First-principles data

Within r²SCAN, a-In-Zn-O (In:Zn = 1:3) containing an O_i defect (at a site where it rests at charge 0 as a peroxide ion, with O bonded to Zn at 1.98 Å, In at 2.18 Å, and O bonded to Zn at 1.94 Å, Zn at 2.08 Å, In at 2.27 Å) (remark: a learned potential made the glass; not checked against measurements, and a related check on crystals missed; a single hole may be bound too weakly; one site in one model; includes a lasting rearrangement of the glass) is found to have a charge-state transition level (-/0) under the CBM of 0.42 eV and a charge-state transition level (-/0) referenced to the VBM of 0.55 eV.
Within ωB97M-V//r2SCAN+rVV10, the reaction C4H4N* + H* → pyrrole at a full inhibitor layer of pyrrole (bound by pyrrole + OH* → C4H4N* + H2O; 2.7 per nm²) on amorphous Al2O3 with 7.2 OH per nm² (1.11 nm² cell) (remark: r2SCAN+rVV10 missed its lab check on layers' densities and losses; one patch of a glass that a learned potential made; the slab has a lower form) is found to have an activation energy Ea of 0.71 eV, a reaction energy before product desorption of -0.10 eV, a ΔE_rxn to the separated products of 0.55 eV and an E_des of the gaseous product of 0.64 eV.